* Ti4CN (1 0 0) (I-4m2), 8.3 Å film: GGA-PBEsol D(E) averaged from about 0.2 eV below to about 0.2 eV above E_F 0.567 states/eV per atom
* rock-salt InP (0 0 1) (Fm-3m), 13.7 Å film: LDA (VWN) D(E) averaged from about 0.2 eV below to about 0.2 eV above E_F 0.543 states/eV per atom
* FeNbO4 (0 1 0) (Cmmm), 6.7 Å film: GGA-PBEsol (remark: not the ground state; doubtful) D(E) averaged from about 0.2 eV below to about 0.2 eV above E_F 0.192 states/eV per atom, spin polarization near E_F -24.58 %
* Cu, slab model of the (111) surface, about 10 Å thick, with Pd for the outermost Cu: GGA-PBE D(E) averaged from about 0.2 eV below to about 0.2 eV above E_F 0.398 states/eV per atom
* hcp Y (P63/mmc): GGA-PBEsol D(E) averaged from about 0.2 eV below to about 0.2 eV above E_F 1.943 states/eV per atom, mean Fermi velocity ⟨v_F⟩ 2.592 10⁵ m/s
* ZrCoH3 (1 0 0) (Cmcm), 5.3 Å film: GGA-PBE D(E) averaged from about 0.2 eV below to about 0.2 eV above E_F 0.447 states/eV per atom, spin polarization near E_F 6.30 %, maximum spin magnetic moment on a single atom 0.978 μB
* NaO2, slab model of the (010) surface, about 8 Å thick, with S for the outermost O: GGA-PBEsol (remark: doubtful) D(E) averaged from about 0.2 eV below to about 0.2 eV above E_F 0.640 states/eV per atom
* ThSbTe (P4/nmm), (100) surface, 10.9 Å film: r²SCAN D(E) averaged from about 0.2 eV below to about 0.2 eV above E_F 0.427 states/eV per atom
* CaF2-type NiSi2 (1 1 1), 6.2 Å film: LDA (VWN) D(E) averaged from about 0.2 eV below to about 0.2 eV above E_F 0.439 states/eV per atom
* Fe3Ni2 (I4/mmm), (110) surface, 3.5 Å film: r²SCAN D(E) averaged from about 0.2 eV below to about 0.2 eV above E_F 0.943 states/eV per atom, spin polarization near E_F -63.98 %, maximum spin magnetic moment on a single atom 3.142 μB
* γ''-Ni3Nb (1 0 0) (I4/mmm), 5.5 Å film: r²SCAN D(E) averaged from about 0.2 eV below to about 0.2 eV above E_F 1.160 states/eV per atom
* half-Heusler MgPtSb (F-43m), (110) surface, 9.0 Å film: GGA-PBE D(E) averaged from about 0.2 eV below to about 0.2 eV above E_F 0.531 states/eV per atom
* Ta2W2Mo (0 1 0) (Cm), 9.0 Å film: WC D(E) averaged from about 0.2 eV below to about 0.2 eV above E_F 0.774 states/eV per atom
* Nb6AsP5 (Imm2), (010) surface, 15.1 Å film: GGA-PBE D(E) averaged from about 0.2 eV below to about 0.2 eV above E_F 0.414 states/eV per atom
* FeAl (1 1 0) (Pm-3m), 8.1 Å film: GGA-PBE D(E) averaged from about 0.2 eV below to about 0.2 eV above E_F 0.942 states/eV per atom, spin polarization near E_F -57.25 %, maximum spin magnetic moment on a single atom 2.101 μB
* PtSn, slab model of the (10-10) surface, about 7 Å thick, with Ge for the outermost Sn: GGA-PBEsol D(E) averaged from about 0.2 eV below to about 0.2 eV above E_F 0.449 states/eV per atom
* VMoC (1 0 0) (I-4m2), 8.3 Å film: DFT-LDA D(E) averaged from about 0.2 eV below to about 0.2 eV above E_F 0.916 states/eV per atom
* PdAu (10-10) (R-3m), 4.9 Å film: GGA-PBE (remark: doubtful) D(E) averaged from about 0.2 eV below to about 0.2 eV above E_F 1.007 states/eV per atom
* LiIn (1 1 0) (Pm-3m), 9.4 Å film: r2SCAN+D4 (remark: doubtful) D(E) averaged from about 0.2 eV below to about 0.2 eV above E_F 0.256 states/eV per atom
* Cr2NCl (P3m1), (11-20) surface, 7.8 Å film: GGA-PBEsol (remark: doubtful) D(E) averaged from about 0.2 eV below to about 0.2 eV above E_F 0.766 states/eV per atom
* PbSi3C3Sn (P3m1), two-dimensional structure, 1 layer: rev-vdW-DF2 (remark: doubtful: the k-mesh, or the interpolation on it, may be too coarse) D(E) averaged from about 0.2 eV below to about 0.2 eV above E_F 0.229 states/eV per atom
* Ni2GeSi (Pmm2), (110) surface, 9.1 Å film: PW91 D(E) averaged from about 0.2 eV below to about 0.2 eV above E_F 0.286 states/eV per atom
* B2 MnRh: GGA-PBE D(E) averaged from about 0.2 eV below to about 0.2 eV above E_F 0.801 states/eV per atom, spin polarization near E_F 77.97 %, maximum spin magnetic moment on a single atom 3.425 μB; vs lab value: MnRh (tetragonal CuAu (L1_0) type, P4/mmm): ordered moment = 2.3 μB (for Mn, 77 K, neutron diffraction)
* CdI2-type FeBr2 (P-3m1), two-dimensional structure, 4 layers: r2SCAN+rVV10 D(E) averaged from about 0.2 eV below to about 0.2 eV above E_F 0.838 states/eV per atom, spin polarization near E_F -100 %, maximum spin magnetic moment on a single atom 3.579 μB
* Li2ZnSi3 (11-20) (P3m1), 6.1 Å film: GGA-PBEsol D(E) averaged from about 0.2 eV below to about 0.2 eV above E_F 0.367 states/eV per atom
* alpha-Ta2C: GGA-PBEsol D(E) averaged from about 0.2 eV below to about 0.2 eV above E_F 0.235 states/eV per atom, mean Fermi velocity ⟨v_F⟩ 4.005 10⁵ m/s
* tetragonal LaC2 (I4/mmm), (110) surface, 16.8 Å film: r²SCAN D(E) averaged from about 0.2 eV below to about 0.2 eV above E_F 0.335 states/eV per atom
* CoB, slab model of the (100) surface, about 8 Å thick, with Ni for the outermost Co: GGA-PBE D(E) averaged from about 0.2 eV below to about 0.2 eV above E_F 0.446 states/eV per atom
* WGeSi (Cmcm): GGA-PBE D(E) averaged from about 0.2 eV below to about 0.2 eV above E_F 0.150 states/eV per atom
* HfZr2N3 (0 0 1) (Immm), 19.3 Å film: vdW-DF-cx D(E) averaged from about 0.2 eV below to about 0.2 eV above E_F 0.367 states/eV per atom
* hcp Pd (P63/mmc), (0001) surface, 4.6 Å film: GGA-PBE D(E) averaged from about 0.2 eV below to about 0.2 eV above E_F 2.388 states/eV per atom
* TaMoCN (11-20) (P3m1), 8.8 Å film: GGA-PBE (remark: doubtful) D(E) averaged from about 0.2 eV below to about 0.2 eV above E_F 0.370 states/eV per atom